Formula, Space group, Theory, Volume [Å³ per atom]
monoclinic Ni2Te4Br, "C2/m, monoclinic", r2SCAN+rVV10, 24.0
hexagonal Ga3ScY2O9, "P63cm, hexagonal", HSE06, 11.8
AcAg, Pm-3m, r2SCAN, 30.9
Ag16Ta15MoO48, P1, r2SCAN, 12.1